Computed values

compound	space group	case	functional	result
In3Ag6Au5	P3m1, No. 156	-	PET-OMat-S (machine-learned potential)	formation energy 0.00 eV atom⁻¹
Cu2Ni4PtCo	P3m1, No. 156	-	PBEsol	magnetic moment per atom 0.54 μB/atom
HgMg2SeTe2	P3m1	-	SevenNet-l3i5 (machine-learned potential)	mean atomic volume 32.8 A^3/atom
ordered PbSn0.5Ge0.5	P-4m2, No. 115	-3% [110] uniaxial strain, lateral dimensions fixed	PET-OMAD-S (machine-learned potential)	E_strained − E_unstrained 4.993 meV/atom; tension-positive uniaxial stress -1.574 GPa